First-principles data

Ca1 Cd1 F8 Na1 Y1 (space group Pmmm) by DFT-r2SCAN → bulk modulus K 89 GPa